HSE06 on r2SCAN+rVV10 geometries predicts that wurtzite AlN with In on 8.33% of the cation sites ((0001) film at +1% biaxial strain, one quasi-random Al44In4N48 cell, lowest unconstrained path found for polarization reversal in 48 formula units) (remark: not checked against measurements) has a switching barrier Eb of 85.7 meV per formula unit. LDA gives polar o-ZrO2 with 3.12% of the cations replaced by Sr and 1.56% of the O sites left vacant as compensation ((001) film, +1% biaxial strain, one Zr31SrO63 SQS, lowest-barrier unconstrained switching path found, 32 f.u.) (remark: not checked against measurements) a switching barrier Eb of 34.6 meV per formula unit. LDA predicts that wurtzite AlN containing 33.3 at.% lutetium relative to total cations ((0001) film, 0% biaxial strain, one Al32Lu16N48 SQS, lowest-barrier unconstrained switching path found, 48 f.u.) (remark: not checked against measurements) has a switching barrier Eb of 53.2 meV per formula unit. r2SCAN+rVV10 predicts that wurtzite GaN containing 8.33 at.% boron relative to total cations (film orientation (0001), biaxial strain -2%, one Ga44B4N48 SQS, switching path: uniform, via layered hexagonal) (remark: not checked against measurements) has a switching barrier Eb of 555.7 meV per formula unit and a ΔE(reversed − initial), same dopant site occupancy of -0.1 meV per formula unit.